DFT results

Crystal  Space group  Functional  ΔE(VB1–VB2) [eV]
trigonal SnTbRbBr6  P312, #149  r2SCAN+rVV10  1.10